At the HSE06 hybrid DFT level, the tin–hydrogen complex (Sn$_\text{Hf}$–H$_\text{i}$) in m-HfO$_{2}$ shows a total magnetic moment in charge state +1 of 0 μ_B, a total magnetic moment in charge state -1 of 0 μ_B and a total magnetic moment in charge state -3 of 0 μ_B.

According to r2SCAN+rVV10 with HSE06 band edges, a vacant antimony site (Va$_\text{Sb}$) in ordered Ga$_{0.5}$Al$_{0.5}$Sb [P$\bar{4}$m2, no. 115] (in the growth regime where the defect forms most readily) has a formation energy with the Fermi level at midgap of 2.99 eV.